Computed values

compound	space group	system	functional	remark	result
Fe1 Ni1 O6 Ti2	R3, rhombohedral	-	vdW-DF-C09	-	N(E) within ~0.2 eV of EF 0.673 states/eV per atom; spin polarisation near the Fermi level -100 %; highest spin magnetic moment among all atomic sites 3.638 μ_B
Sc5PSe4	I4/m	at 8 GPa	LDA	-	N(E) within ~0.2 eV of EF 0.487 states/eV per atom
A15 V3Sn	Pm-3n, cubic	-	PBEsol	-	N(E) within ~0.2 eV of EF 1.599 states/eV per atom
Au2 In4 Sn1	I4mm, tetragonal	-2.4% [001] uniaxial strain	r²SCAN	-	N(E) within ~0.2 eV of EF 0.420 states/eV per atom; E_strain 1.708 meV per atom; σ (uniaxial, tension positive) -0.826 GPa
Si3 Ti2 V1	Amm2, orthorhombic	-	LDA	-	N(E) within ~0.2 eV of EF 0.640 states/eV per atom
L12 Pt3Ag	-	+2.25% [111] uniaxial strain	WC	-	N(E) within ~0.2 eV of EF 0.954 states/eV per atom; average Fermi velocity 4.035 10⁵ m/s
Ni5 Ti1	Cmmm, orthorhombic	+1.5% biaxial strain parallel to (001), zero out-of-plane strain	r2SCAN+rVV10	-	N(E) within ~0.2 eV of EF 1.069 states/eV per atom; E_strain 7.226 meV per atom; average in-plane stress (tensile positive) 6.705 GPa
Pt2 Rh1 Ru5	P3m1, trigonal	+0.75% [11-20] uniaxial strain	PBEsol	-	N(E) within ~0.2 eV of EF 1.020 states/eV per atom; E_strain 0.952 meV per atom; σ (uniaxial, tension positive) 3.124 GPa
half-Heusler TbPtBi	-	keeping the TbPtSb lattice	HSE06	-	N(E) within ~0.2 eV of EF 0.010 states/eV per atom; highest spin magnetic moment among all atomic sites 5.934 μ_B
La4O3	I4/mmm	-1% biaxial strain in the (001) plane	HSE06	-	N(E) within ~0.2 eV of EF 0.432 states/eV per atom
Mo1 Nb2 Se6	C2/m, monoclinic	-	OFR2	doubtful	N(E) within ~0.2 eV of EF 0.316 states/eV per atom
Al2 S1 Te1	P4/mmm, tetragonal	-	PBEsol	-	N(E) within ~0.2 eV of EF 0.347 states/eV per atom; average Fermi velocity 8.273 10⁵ m/s
Ag4 Al1 Cu3	I4/mmm, tetragonal	+1.2% [001] uniaxial strain	r²SCAN	-	N(E) within ~0.2 eV of EF 0.279 states/eV per atom; E_strain 0.494 meV per atom; σ (uniaxial, tension positive) 0.855 GPa
Ba2 N4 Sc1	I4/mmm, tetragonal	keeping the Ba2ScO4 lattice	BLYP	-	N(E) within ~0.2 eV of EF 0.980 states/eV per atom
AuNi2In2	I4mm	-	rMS-RPBEl	-	N(E) within ~0.2 eV of EF 0.899 states/eV per atom
Ge2 Si1 Sn2	R3m, rhombohedral	+1.2% (0001) biaxial strain	TM	-	N(E) within ~0.2 eV of EF 0.087 states/eV per atom
Au3 In2	P-3m1, trigonal	-	HSE06	-	N(E) within ~0.2 eV of EF 0.221 states/eV per atom
Ag1 Pb1 Y1	P6_3/mmc, hexagonal	-	PBEsol	-	N(E) within ~0.2 eV of EF 0.603 states/eV per atom; polycrystalline shear modulus in the Voigt-Reuss-Hill approximation 34.53 GPa; Hill-averaged Young's modulus 89.18 GPa; elastic modulus C11 140.6 GPa; elastic modulus C12 68.45 GPa; elastic modulus C13 47.15 GPa
Cr2 Sb1 Te6	P-31m, trigonal	-	PBEsol+SOC	-	N(E) within ~0.2 eV of EF 0.451 states/eV per atom; highest spin magnetic moment among all atomic sites 2.641 μ_B; maximum absolute m_orb over all atomic sites 0.018 μ_B
Pb2 Se3	R-3c, rhombohedral	+1% biaxial strain parallel to (0001), zero out-of-plane strain	rev-vdW-DF2	-	N(E) within ~0.2 eV of EF 0.984 states/eV per atom; E_strain 1.607 meV per atom; average in-plane stress (tensile positive) 0.860 GPa
Ag1 Au1 Pd6	P4/mmm, tetragonal	keeping the Pd6AuCu lattice	LDA	doubtful	N(E) within ~0.2 eV of EF 1.025 states/eV per atom
S6 Sn2 V1	R-3, rhombohedral	-	MS1	-	N(E) within ~0.2 eV of EF 0.338 states/eV per atom
CaRuAs	P4/nmm	on the lattice of BaRuAs	rVV10	-	N(E) within ~0.2 eV of EF 0.669 states/eV per atom; elastic modulus C11 81.97 GPa; elastic modulus C12 14.22 GPa; elastic modulus C13 -9.12 GPa; elastic modulus C33 -9.09 GPa; elastic modulus C44 0.96 GPa
FeAu2Ag6	C2/m	-	LDA	-	N(E) within ~0.2 eV of EF 0.662 states/eV per atom; spin polarisation near the Fermi level -57.45 %; highest spin magnetic moment among all atomic sites 2.910 μ_B